DFT results

DFT (PBE) run on ZnMgTe2 [P-4m2] finished: hole effective mass (harmonic mean over directions) = 0.285 mₑ, highest phonon frequency at q = 0 for the cell used in the calculation = 263.9 cm-1, formation energy referenced to the F-43m phases of ZnTe and MgTe = 15.77 meV per atom
optB88-vdW run on SnGeO2 [P4/nmm] finished: calculated width of the largest electronic gap close to E_F = 1.187 eV, calculated energy gap between occupied and unoccupied states = 1.187 eV
vdW-DF2 run on PbSnSeTe [I-4m2] (remark: doubtful: it includes the strain energy of another functional's geometry) finished: formation energy referenced to the P4/mmm phases of Pb2SeTe and Sn2SeTe = -2.791 meV per atom
SevenNet-0 (machine-learned potential) run on In2Sc4O9 [Cm] finished: mean atomic volume = 11.9 Å³ per atom
rev-vdW-DF2 run on ZrSSe [P-3m1], 2D slab, 1 monolayer finished: calculated energy gap = 0.67 eV; vs observed: ZrSSe (P-3m1): band gap = 1.46 eV (single crystal, n-type, approximate)
DFT (PBEsol) run on Co [Fm-3m] finished: lattice constant a = 3.466 Å, density ρ = 9.399 g/cm^3, mean nearest-neighbour (NN) spacing = 2.451 Å, min. internuclear distance = 2.451 Å; vs observed: a = 3.544 Å (γ (β), face-centered cubic), density = 8.8 g/cm³ (fcc, 298 K)
PBEsol+U run on TiSnO4 [Pmn21], (100) surface, 6.2 Å film finished: ionization potential (IP) = 6.60 eV
r2SCAN+D3(BJ) run on SnTiS2Te2 [P3m1], phosphorus-for-sulfur substitution (next to 3 Sn), 1 out of 8 finished: substitution energy E_sub = 1.16 eV
PBE+D3(BJ) run on SbPO4 [P21/m], 2D slab, 1 monolayer finished: enthalpy of formation = -1.85 eV atom⁻¹
r2SCAN+D3(BJ) run on Ta2LiNaO6 [R3] finished: highest phonon frequency at q = 0 for the cell used in the calculation = 804.5 cm-1
DFT (PBEsol) run on Pb2SnS2Te [P3m1], (11-20) surface, 6.5 Å film finished: ionization potential (IP) = 4.29 eV
DFT (PBE) run on SnSiO4 [Cmmm], in-plane biaxial strain of +3%, (010)-oriented, i.e. {110} in the tetragonal setting finished: calculated width of the largest electronic gap close to E_F = 1.077 eV, calculated energy gap between occupied and unoccupied states = 1.077 eV
DFT (PBE) run on SiGe [Pnma], (100)-oriented surface, 16.3 Å slab, dangling bonds saturated with H finished: ionization potential (IP) = 4.32 eV
PBE+D3(BJ) run on Sn3S2Se4 [C2/m], sheet, 1 layer finished: cleaving energy = 0.34 J/m2
DFT-LDA run on Al2SiO5 [Pnnm], Sn substituting for Al (5-fold site), 1 in 8 (remark: doubtful) finished: total spin magnetic moment of the cell = 0.411 Bohr magnetons, largest single-site spin moment (m_max) = 0.111 Bohr magnetons
PW91 run on GaInN2 [Pmc21], (010)-oriented surface, film 11.7 angstroms in thickness finished: ionization potential (IP) = 5.00 eV